Simulation summary

| Formula | Symmetry | Case | Method | Remark | log10 of the vacancy concentration per host atom required to trap 50% of the Ar at 100 °C | log10 of the vacancy concentration per host atom required to trap 50% of the Ar at 400 °C | log10 of the vacancy concentration per host atom required to trap 50% of the Ar at 800 °C |
|---|---|---|---|---|---|---|---|
| PtAl2 | Fm-3m | Ar trapped at a vacancy of Al | r2SCAN meta-GGA | not checked against measurements; the lowest interstitial has a host atom off its site, which may take a high barrier to reach; in the undisturbed crystal it would dissolve less, bind to vacancies much more strongly and perhaps move faster | -14.6 | -7.8 | -4.6 |
| Ni$_{2}$Al$_{3}$ | #164 | V_Al–Ar complex, the lowest of the inequivalent Al sites | r2SCAN meta-GGA | not checked against measurements; includes the vacancy's move to another kind of site | -48.2 | -27.2 | -17.5 |
| tantalum(IV) carbide | #225 | V_Ta–Ar complex | RPBE on rescaled r2SCAN geometries | not checked against measurements; the small cell strains the interstitial, raising its energy | -80.5 | -44.0 | -27.1 |
| trinickel silicide | #221 | V_Si–Ar complex | r2SCAN+rVV10 on rescaled r2SCAN geometries | not checked against measurements; the lowest interstitial has a host atom off its site, which may take a high barrier to reach; in the undisturbed crystal it would dissolve less, bind to vacancies more strongly and perhaps move faster; the small cell strains the interstitial, raising its energy | -91.0 | -50.0 | -31.0 |